rhombohedral ordered CdS0.5Se0.5(11-20) surface in No. 166, 6.0 Å film | GGA-PBE (remark: doubtful) | density of electronic states g(E) within roughly 0.2 eV on either side of the Fermi level: 0.367 states/eV per atom
TaGe2, (0001) film, about 11 Å thick | GGA-PBE | density of electronic states g(E) within roughly 0.2 eV on either side of the Fermi level: 0.708 states/eV per atom
orthorhombic TiMo(010) surface in No. 65, 4.6 Å film | GGA-PBEsol | density of electronic states g(E) within roughly 0.2 eV on either side of the Fermi level: 1.229 states/eV per atom
WSiGe in Pmmn, (010) surface, 16.0 Å film | DFT-LDA | density of electronic states g(E) within roughly 0.2 eV on either side of the Fermi level: 0.543 states/eV per atom
tetragonal NaFeAs in No. 129 | GGA-PBE (remark: doubtful) | density of electronic states g(E) within roughly 0.2 eV on either side of the Fermi level: 0.505 states/eV per atom
full-Heusler Ni2MnSn(110) surface, 4.3 Å film | GGA-PBE | density of electronic states g(E) within roughly 0.2 eV on either side of the Fermi level: 0.804 states/eV per atom | DOS spin polarization near EF: -16.74 % | maximum atom-resolved spin moment: 3.678 Bohr magnetons
B20 MnSi in P213 | RPBE | density of electronic states g(E) within roughly 0.2 eV on either side of the Fermi level: 0.608 states/eV per atom | DOS spin polarization near EF: -52.78 % | maximum atom-resolved spin moment: 1.022 Bohr magnetons; vs measured: ordered moment 0.4 μB (cubic B20, for Mn, helimagnetic ordered state)
trigonal AlWCN(11-20) surface in No. 156, 6.2 Å film | GGA-PBE | density of electronic states g(E) within roughly 0.2 eV on either side of the Fermi level: 0.333 states/eV per atom
CoNiB2 in Pmc21 | DFT-LDA | density of electronic states g(E) within roughly 0.2 eV on either side of the Fermi level: 0.599 states/eV per atom
Ta2C, (11-20) film, about 8 Å thick, with Hf for the outermost Ta | GGA-PBEsol | density of electronic states g(E) within roughly 0.2 eV on either side of the Fermi level: 0.881 states/eV per atom
orthorhombic TiNbSi4(010) surface in No. 38, 3.5 Å film | GGA-PBEsol | density of electronic states g(E) within roughly 0.2 eV on either side of the Fermi level: 0.966 states/eV per atom
trigonal HfSeTe in No. 156 | PW91 | density of electronic states g(E) within roughly 0.2 eV on either side of the Fermi level: 0.215 states/eV per atom | ⟨vF⟩: 4.153 10⁵ m/s
hexagonal Pt2CdSn(11-20) surface in No. 187, 8.3 Å film | DFT-LDA (remark: doubtful) | density of electronic states g(E) within roughly 0.2 eV on either side of the Fermi level: 0.333 states/eV per atom
rhombohedral FePd(11-20) surface in No. 166, 9.5 Å film | DFT-LDA | density of electronic states g(E) within roughly 0.2 eV on either side of the Fermi level: 0.930 states/eV per atom | DOS spin polarization near EF: -67.08 % | maximum atom-resolved spin moment: 3.141 Bohr magnetons
Nb in Im-3m, (110) surface, 11.7 Å film | GGA-PBE | density of electronic states g(E) within roughly 0.2 eV on either side of the Fermi level: 1.438 states/eV per atom
tetragonal CeCu2SiGe in No. 107 | GGA-PBEsol (remark: doubtful) | density of electronic states g(E) within roughly 0.2 eV on either side of the Fermi level: 1.054 states/eV per atom | DOS spin polarization near EF: 40.33 %